First-principles data

Formula & Space group & Method & Remark & Mixing energy relative to SrTiO$_{3}$ and SrRuO$_{3}$ in the Pm$\bar{3}$m structure [meV/atom] \\
\hline
RuTiSr$_{2}$O$_{6}$ & Fm$\bar{3}$m & TM & doubtful: the cell and its end members may not have kept one structure & -29.28 \\